Computed values

[DFT (r2SCAN)] Ti7Ga2O6 (40-1) (C2/m, no. 12): E_surf = 1.30 J/m²
[DFT (r2SCAN)] Pd2Ca2Sb (101) (C2/c, no. 15): vacuum work function = 3.59 eV
[DFT (r2SCAN)] NaPt4S8 (R-3m): net spin moment = 0.00 μB per atom
[r²SCAN+rVV10] cubic perovskite MoBaO3: calculated density = 7.07 g/cm3, decomposition energy (negative if stable) = -45 meV/atom, cohesive energy per atom = 6.07 eV/atom, electronic density of states at the Fermi level N(E_F) = 0.31 per eV per atom; vs measured: density 7.079 g/cm³ (perovskite type, X-ray cell volume)